Simulation summary

## gaseous BMeCl2, name: dichloro(methyl)borane
ωB97X-D3(BJ) results
stockholder (Hirshfeld) charge on B: 0.17 e
Hirshfeld partial charge on the methyl (Me) ligand: -0.04 e
Hirshfeld partial charge on each chlorine atom: -0.07 e

## polar Pca2₁ Hf0.5Zr0.5O2 containing La on 6.25% of cation sites together with compensating O-site vacancies on 1.56% of O sites, (111) film, biaxial strain ε = -3%, one quasi-random cation arrangement in a Hf15Zr15La2O63 cell
DFT-PBEsol results
remark: not checked against measurements
tr(ε^S)/3 (static, relative): 26.7
film k value (static, out-of-plane, fixed strain): 28.6
average ion-clamped dielectric constant ε∞: 5.28
εa at fixed strain (static, long axis): 21.5
strain-clamped static dielectric constant εbb: 26.2
κ along the polar axis c (static, fixed strain): 32.6

## near-interface H interstitial in Al2O3/Si(001), 0.2 Å into the Si from interface 2, the lower (001) face of Si against Al2O3, bonded to 1 O at charge +1, bonded to 1 Si at charge -1
HISS results
remark: one site in one model; not converged with the cell's size; its depth differs with its charge; the same calculation in HSE06 missed its lab check
+1/-1 trap level above the silicon valence band edge: 0.81 eV

## amorphous HfO2 with 6.7 OH per nm², dichlorobis(cyclopentadienyl)hafnium adsorbed on a full inhibitor layer of acetic acid (bound by AcOH + OH* → C2H3O2* + H2O; 6.7 per nm²), less one molecule per cell,, 1.19 nm² cell
ωB97M-V//r2SCAN+rVV10 results
remark: not checked against measurements; a better pose may have been missed; one patch of a glass that a learned potential made
ΔE_ads for the molecularly adsorbed state (negative = stable): -0.88 eV

## c-silicon, copper–zinc defect pair (Cu_i–Zn_Si), charge +1, spin 1, about C3v symmetry, nucleus: Si with 4 Si at 2.35 Å, 3.83 Å from the atom with the most spin, mean of 3 alike
r2SCAN on HSE06 geometries results
remark: the ground state is unsure; probably depends on the cell's size; the isotropic part lacks core polarization
Fermi-contact hyperfine coupling a for silicon-29: -6.46 MHz
anisotropic ²⁹Si hyperfine constant b (A∥ = a + 2b): -2.26 MHz

## amorphous GaZnO_x (Ga/Zn = 1/2), Zn atom (bonded to 4 O at 1.89 to 2.24 Å), pristine structure from quench run 2
HSE06 on r2SCAN geometries results
remark: such values missed their lab check; a learned potential made the glass
⁶⁷Zn quadrupolar coupling constant C_Q: 32.7 MHz

## As dangling bond with three Ga back bonds close to the interface of HfO2 on (110) GaAs, 1.2 Å into the GaAs from interface 2, the lower (110) face of GaAs against HfO2, total charge +1, reaction: among the atoms of As-H + H on an anion, a step that breaks As-H and O-H and forms As-H and As-H
DFT-HSE06 results
remark: one path at one site in one model; not checked against measurements
energy of the reaction's starting state measured from an isolated uncharged dangling bond, H2 in vacuum and a hole at the GaAs valence-band top: -0.66 eV

## an isolated pair of neutral Ru and Ag atoms, lowest electronic state found, classical scattering by the repulsive part of the potential, by centre-of-mass energy
scalar-relativistic PBE0 results
remark: not checked against measurements
momentum-transport cross section for collisions at 100 eV: 4.88 Å²
momentum-transport cross section for collisions at 300 eV: 3.13 Å²
momentum-transport cross section for collisions at 1000 eV: 1.82 Å²
momentum-transport cross section for collisions at 3000 eV: 1.00 Å²